- Zn5HgCdS7 in R3m: HSE atomic volume 21.5 Å³/atom
- ordered CdS0.25Se0.25Te0.5 in P-42m: GGA-PBEsol Debye temperature from elastic constants 174.4 K